Calculated properties

We ran r2SCAN meta-GGA on N replacing O in the TiN(001) / a-HfO$_{2}$ / TiN(001) stack (in a-HfO$_{2}$, 4.5 Å from the outermost atomic plane of the electrode at interface 1, coordinated by 3 Hf, 8.6×10¹³ cm⁻²) (remark: one site in one model; the defect moves or rebonds away from this site) and found that its Bader charge transfer from defect to electrode, in electrons gained by the electrode is -0.37, its QTAIM atomic charge of N is -1.70 e and its nearest-neighbor distance of the N atom, to Hf is 2.040 angstrom.
We ran r2SCAN meta-GGA on interstitial F in an amorphous HfO$_{2}$/amorphous SiO$_{2}$ stack between TiN(001) electrodes with 1.7 extra O per nm² (2.0 Å from the electrode's outer plane at interface 2 (with the amorphous SiO2), 8.6×10¹³ per cm²) (remark: one site in one model) and found that its Bader charge transfer from defect to electrode, in electrons gained by the electrode is -0.54, its nearest-neighbor distance of the F atom, to Ti is 1.800 angstrom and its QTAIM atomic charge of F is -0.66 e.